LAK run on Sc12MnCoTe4 (space group P-62m), at 8 GPa finished: N(E) within ~0.4 eV of EF = 0.839 states/eV per atom
PBE run on Mg3Hg3S5Se (space group P3m1), on the lattice of Mg3Pb3S5Se finished: N(E) within ~0.4 eV of EF = 0.152 states/eV per atom
LDA run on ZrTi2FeNi2 (space group P21/m), +2% biaxial strain in the (001) plane finished: N(E) within ~0.4 eV of EF = 0.809 states/eV per atom
PBEsol run on Ti12In2TlSn (space group P-6m2), +2.25% uniaxial strain along [0001], other dimensions held finished: N(E) within ~0.4 eV of EF = 1.245 states/eV per atom, ΔE vs. the undeformed cell = 6.193 meV/atom, uniaxial stress (+ tensile, − compressive) = 4.847 GPa